compound & symmetry & method & magnetization M [μ_B/atom] \\
\hline
ThRhP & P6_3/mmc, no. 194 & PBEsol & 0.00 \\
V2AlB2 & P-6m2, no. 187 & PBE & 0.00 \\
γ-indium monoselenide & - & rev-vdW-DF2 & 0.00 \\
MgZnGa & Imm2, no. 44 & PBEsol & 0.00 \\
rock-salt ThC & Fm-3m & vdW-DF3-opt2 & 0.00 \\
CaInSe2 & P4/nmm & PBEsol & 0.00 \\
PaPt3 & Pm-3m, no. 221 & r²SCAN & 0.25 \\
strontium niobium oxynitride (SrNbO2N) & Ima2, no. 46 & HSE06 & 0.00 \\